{"compound": "Cr-Al compound CrAl₇", "space_group": "Fm3̄m, no. 225", "system": "neutral N interstitial defect (Nᵢ), supercell size: 32 atoms", "method": "DFT-PBEsol", "largest host-atom relaxation distance [angstrom]": 0.179}
{"compound": "Hf-Pt-Cu-In compound HfPtCuIn", "space_group": "F4̄3m, no. 216", "system": "neutral B interstitial defect (Bᵢ), supercell size: 32 atoms", "method": "DFT-r2SCAN", "largest host-atom relaxation distance [angstrom]": 0.398}
{"compound": "sodium gold lead selenide (NaAuPbSe₂)", "space_group": "P1̄, no. 2", "system": "neutral Au self-interstitial (Auᵢ), supercell size: 30 atoms", "method": "DFT-r2SCAN", "largest host-atom relaxation distance [angstrom]": 0.589}
{"compound": "In₂STe₂", "space_group": "Fdd2, no. 43", "system": "neutral Ne interstitial defect (Neᵢ), supercell size: 30 atoms", "method": "DFT-HSE06", "largest host-atom relaxation distance [angstrom]": 0.290}
{"compound": "potassium copper phosphide (K₂CuP)", "space_group": "Cmcm, no. 63", "system": "neutral P-on-Cu antisite defect (P_Cu), supercell size: 32 atoms", "method": "DFT-r2SCAN", "largest host-atom relaxation distance [angstrom]": 0.454}
{"compound": "Ga-Al compound Ga₈Al₃", "space_group": "C2/m, no. 12", "system": "neutral Ga self-interstitial (Gaᵢ), supercell size: 44 atoms", "method": "DFT-PBEsol", "largest host-atom relaxation distance [angstrom]": 1.474}
{"compound": "SnPb₄S₄Se", "space_group": "C2/m, no. 12", "system": "neutral Sn self-interstitial (Snᵢ), supercell size: 30 atoms", "method": "DFT-r2SCAN", "largest host-atom relaxation distance [angstrom]": 1.242}
{"compound": "scandium aluminum nitride (ScAl₄N₅)", "space_group": "I4̄m2, no. 119", "system": "neutral Al self-interstitial (Alᵢ), supercell size: 50 atoms", "method": "DFT-HSE06", "largest host-atom relaxation distance [angstrom]": 1.231}
{"compound": "LaFeAl11", "space_group": "P-1", "system": "neutral H interstitial, 26-atom cell", "method": "DFT-r2SCAN", "largest host-atom relaxation distance [angstrom]": 0.077}
{"compound": "strontium zinc germanide (Sr₄Zn₃Ge)", "space_group": "Pmm2, no. 25", "system": "neutral missing Ge atom (v_Ge), supercell size: 32 atoms", "method": "DFT-r2SCAN", "largest host-atom relaxation distance [angstrom]": 0.147}
{"compound": "tungsten carbide (W₄C₃)", "space_group": "R3̄m, no. 166", "system": "neutral C self-interstitial (Cᵢ), supercell size: 28 atoms", "method": "DFT-r2SCAN", "largest host-atom relaxation distance [angstrom]": 0.157}
{"compound": "manganese iron boride (Mn₂FeB₂)", "space_group": "P4/mbm, no. 127", "system": "neutral missing B atom (v_B), supercell size: 40 atoms", "method": "DFT-r2SCAN", "largest host-atom relaxation distance [angstrom]": 0.070}